According to HSE, Si on C's site near the interface of SiO2 on 4H-SiC(1-100) (5.6 Å into the 4H-SiC from interface 1, at a site bonded to 4 Si) (remark: one site in one model) has a net spin moment (charge state +1) of 1 μB, a length of the Si atom's shortest bond, to Si (charge state +1) of 2.149 Å, an intrinsic atomic orbital (IAO) charge of the Si atom (charge state +1) of -0.11 e and a largest Hirshfeld spin of one atom, on Si (charge state +1) of 0.24 μB.